DFT results

crystal & symmetry & theory & theoretical energy gap [eV] & lab value \\
\hline
RaNi12B6 & R-3m & r2SCAN meta-GGA & 0.00 & - \\
WO$_3$ & I-42d & r²SCAN+rVV10 & 3.16 & WO3 (phase not stated): band gap = 2.7 eV (indirect, approximate) \\